When ordered VSe$_{0.5}$S$_{0.5}$ (No. 26) is calculated with LDA, the density of states within about 0.4 eV of the Fermi level is 0.858 states/eV per atom.
We ran r²SCAN+D3(BJ) on Cl at the Se position (next to 1 Ge and 1 Sb) in GeSb$_{3}$Se$_{6}$ (No. 1) (on 1 of 18 sublattice sites) (remark: doubtful: the cells may differ in a second way, such as a distortion that only some of them made, so their differences needn't come from the stated change) and found that its density of states within about 0.4 eV of the Fermi level is 0.402 states/eV per atom.
When neutral antisite yttrium on the magnesium sublattice (YMg) (next to 10 Mg, 1 Mn and 1 Y) in Mg14YMn (P-6m2, No. 187) (32-atom cell) is calculated with BEEF-vdW, the density of states within about 0.4 eV of the Fermi level is 0.586 states/eV per atom, the spin polarisation near the Fermi level is -12.88 %, the net spin moment of the cell is 7.872 μB and the largest spin moment on one atom is 3.836 μB.
When MgNiIn5 (P4/mmm) is calculated with WC, the density of states within about 0.4 eV of the Fermi level is 0.436 states/eV per atom.
When Sr at the Ba position in intermetallic BaPdGa (No. 194) (dopant: Sr, 25%) is calculated with HSE, the density of states within about 0.4 eV of the Fermi level is 0.633 states/eV per atom.
When Hf at the Zr position in zirconium niobium nitride (ZrNbN$_{2}$) (No. 186) (dopant: Hf, 25%) is calculated with LDA, the density of states within about 0.4 eV of the Fermi level is 0.364 states/eV per atom.
When H at the O position (4-fold site) in lead oxide (PbO$_{2}$) (No. 62) (on 1 of 16 sublattice sites) is calculated with GGA-PBEsol, the density of states within about 0.4 eV of the Fermi level is 0.085 states/eV per atom.
We ran r²SCAN on a neutral vacancy on the Sc sublattice (13-fold site) in intermetallic Sc$_{4}$NiIn$_{3}$ (No. 123) (32 atoms/cell) and found that its density of states within about 0.4 eV of the Fermi level is 0.559 states/eV per atom, its spin polarisation near the Fermi level is 20.42 % and its largest spin moment on one atom is 0.501 μB.
When Hf substituting for Zr in Zr2V3Mn (R-3m) (1 in 8) is calculated with r²SCAN, the density of states within about 0.4 eV of the Fermi level is 1.038 states/eV per atom.
When intermetallic V$_{2}$Co (No. 140) is calculated with WC, the density of states within about 0.4 eV of the Fermi level is 1.207 states/eV per atom.
When Mn at the Cr position in tantalum chromium boride (Ta$_{2}$CrB$_{2}$) (No. 127) (on 1 of 6 sublattice sites) is calculated with HISS, the density of states within about 0.4 eV of the Fermi level is 0.136 states/eV per atom.
We ran r²SCAN+SOC on intermetallic SrPt$_{2}$GaAl (No. 119) and found that its density of states within about 0.4 eV of the Fermi level is 0.431 states/eV per atom.